crystal; case; theory; remark; E_t − E_v (0/-1), a-InGaZnO₄ [eV]
zinc substituting for silicon near the interface of amorphous SiO₂ on amorphous InGaZnO₄, model 2; 1.9 Å from interface 2 in a-SiO₂, coordinated by 4 O; TASK; "one site in one model; a metastable level in HSE06; includes a wider rearrangement of the stack; involves a charge at which the stack's own anions bond to each other; the same calculation in HSE06 missed its lab check"; 0.54